Calculated properties

| Compound | System | Functional | Remark | C_Q(¹¹⁵In) [MHz] |
|---|---|---|---|---|
| low-density a-InGaZnO4 (ρ = 4.75 g/cm³) | In atom (bonded to 5 O at 2.02 to 2.22 Å), defect-free, melt-quenched sample 7 | HSE06 on r2SCAN geometries | such values missed their lab check, which had only other elements; a learned potential made the glass | -225 |